Simulation summary

rubidium azide in P4/mmm, under an applied pressure of 8 GPa by DFT (PBEsol) → lowest optical phonon frequency at Γ (imaginary shown as negative) 152.9 cm^-1